Pd2Te3 (R-3, rhombohedral); r2SCAN meta-GGA; second-order elastic constant C15: -5.9 GPa
TaCu4Zn5 (P4/mmm); r2SCAN meta-GGA; second-order elastic constant C11: 199 GPa; second-order elastic constant C12: 115 GPa; second-order elastic constant C13: 126 GPa; second-order elastic constant C33: 165 GPa; second-order elastic constant C44: 108 GPa; second-order elastic constant C66: 75.0 GPa
BaMg2AuIn (I4mm); r2SCAN meta-GGA (remark: elastically unstable); second-order elastic constant C11: 42.3 GPa; second-order elastic constant C12: 44.1 GPa; second-order elastic constant C13: 40.1 GPa; second-order elastic constant C33: 50.2 GPa; second-order elastic constant C44: 23.0 GPa; second-order elastic constant C66: 16.3 GPa
La2Rh3IrSi4 (P-4m2, tetragonal); r2SCAN meta-GGA; second-order elastic constant C11: 232 GPa; second-order elastic constant C12: 129 GPa; second-order elastic constant C13: 118 GPa; second-order elastic constant C33: 217 GPa; second-order elastic constant C44: 71.4 GPa; second-order elastic constant C66: 52.3 GPa
Sr3P4O13 (P-1, triclinic); r2SCAN meta-GGA; second-order elastic constant C45: 6.0 GPa; second-order elastic constant C46: -3.5 GPa; second-order elastic constant C56: 2.2 GPa
ordered Hf0.5Zr0.5Pd (Amm2, orthorhombic); r2SCAN meta-GGA; second-order elastic constant C44: 8.1 GPa; second-order elastic constant C55: 76.9 GPa; second-order elastic constant C66: 76.2 GPa
HfAuZn4 (P6/mmm, hexagonal); r2SCAN meta-GGA; second-order elastic constant C11: 209 GPa; second-order elastic constant C12: 76.0 GPa; second-order elastic constant C13: 77.2 GPa; second-order elastic constant C33: 198 GPa; second-order elastic constant C44: 24.9 GPa
TaNbRuPt (Pmmm, orthorhombic); r2SCAN meta-GGA; second-order elastic constant C44: 129 GPa; second-order elastic constant C55: 129 GPa; second-order elastic constant C66: 125 GPa
Ba2SnS5 (P21/c, monoclinic); r²SCAN+rVV10; second-order elastic constant C44: 22.9 GPa; second-order elastic constant C55: 22.4 GPa; second-order elastic constant C66: 26.5 GPa; second-order elastic constant C15: 0.7 GPa; second-order elastic constant C25: -3.8 GPa; second-order elastic constant C35: -1.5 GPa
MgNi6Al3 (P21/m); r2SCAN meta-GGA; second-order elastic constant C46: 23.1 GPa
MnIn2Cr2S6 (C2/m, monoclinic); r2SCAN meta-GGA; second-order elastic constant C46: 11.2 GPa
orthorhombic LiO2; r2SCAN meta-GGA; second-order elastic constant C11: 134 GPa; second-order elastic constant C12: 46.0 GPa; second-order elastic constant C13: 25.9 GPa; second-order elastic constant C22: 146 GPa; second-order elastic constant C23: 18.2 GPa; second-order elastic constant C33: 67.5 GPa